{"formula": "In3GaAlAsSb4", "sg": "Pm", "xc": "N12", "ΔH_mix relative to In4AlAsSb4 (R3m) and Ga4AlAsSb4 (R3m) [meV per atom]": 13.91}